[r²SCAN] Y3Rh2Sn in P4/mmm (remark: metallic, and in good metals electrons carry most of the heat): bulk/shear modulus ratio = 2.87, vl = 4.22 km s⁻¹, vt = 2.06 km s⁻¹, mean sound velocity vm = 2.31 km s⁻¹, Debye temperature θD = 245 K, κ_min = 0.59 W/m-K